Simulation summary

| Compound | Symmetry | Case | Theory | Remark | Result |
|---|---|---|---|---|---|
| CdZnO2 | P-4m2 | +0.75% uniaxial strain along [100] | GGA-PBEsol | - | strain energy Es 0.174 meV/atom; uniaxial stress (tension positive) 0.568 GPa |
| MgCd2SSe2 | P-3m1 | - | r²SCAN | - | wavenumber of the lowest-lying optical phonon at the Brillouin zone centre (negative if imaginary) 66.33 cm⁻¹ |
| Ce2Ru3Pt3B4 (cerium ruthenium platinum boride) | P6/mmm | -0.75% uniaxial strain along [0001] | GGA-PBEsol | doubtful | magnetic moment per atom 0.06 μ_B/atom |
| BaHg2Si2S7 | Pc | - | PW91 | - | calculated band gap 2.15 eV |